Computed values

MACE-MPA-0 (machine-learned potential) predicts that Zn2Ga3AlO8 [R-3m] (-0.75% biaxial strain in the (0001) plane) has an energy relative to the unstrained cell of 1.309 meV/atom and a mean in-plane stress, positive in tension of -2.687 GPa. PBE+D3(BJ) predicts that CdPTe3 [C2/m] ((001) plane strained biaxially by +1.2%) has an energy relative to the unstrained cell of 1.854 meV/atom and a mean in-plane stress, positive in tension of 0.874 GPa. GGA-PBE gives Cu2SrO2 [I41/amd] ((110) plane strained biaxially by +1%) an energy relative to the unstrained cell of 1.123 meV/atom and a mean in-plane stress, positive in tension of 1.274 GPa. PET-OMat-S (machine-learned potential) predicts that Sn2GeC [P-4m2] ((001) plane strained biaxially by -1%) has an energy relative to the unstrained cell of 1.090 meV/atom and a mean in-plane stress, positive in tension of -0.793 GPa. GGA-PBEsol predicts that a 2D form of gallium selenide (+2% in-plane biaxial strain) has an energy relative to the unstrained cell of 6.071 meV/atom and a mean in-plane stress, positive in tension of 1.676 N/m. PET-OMAD-S (machine-learned potential) gives Li2TaNbO6 [R-3] (+1.2% biaxial strain in the (0001) plane) an energy relative to the unstrained cell of 1.945 meV/atom and a mean in-plane stress, positive in tension of 2.520 GPa. MACE-MPA-0 (machine-learned potential) predicts that Ni2Pd2SiGe3 [Pm] (uniaxial strain ε = +1.5% along [100]) has an energy relative to the unstrained cell of 0.943 meV/atom and a uniaxial stress, positive in tension of 1.365 GPa. r²SCAN predicts that a sheet of In3GaSe3S (+0.75% biaxial strain in its plane) has an energy relative to the unstrained cell of 0.865 meV/atom and a mean in-plane stress, positive in tension of 0.605 N/m. GGA-PBE predicts that InKClBr [P4mm] ((100) plane strained biaxially by +2%) has an energy relative to the unstrained cell of 3.672 meV/atom and a mean in-plane stress, positive in tension of 0.953 GPa. MEAM (force field) gives TiAl [P4/nmm] (-0.5% uniaxial strain along [100]) an energy relative to the unstrained cell of 0.183 meV/atom and a uniaxial stress, positive in tension of -0.700 GPa. PET-OMat-S (machine-learned potential) predicts that half-Heusler BiPtDy ((001) plane strained biaxially by -1.5%) has an energy relative to the unstrained cell of 5.514 meV/atom and a mean in-plane stress, positive in tension of -2.378 GPa. DFT-LDA predicts that In4Sb3P [P-43m] (uniaxial strain ε = +1.5% along [110]) has an energy relative to the unstrained cell of 1.323 meV/atom and a uniaxial stress, positive in tension of 0.917 GPa.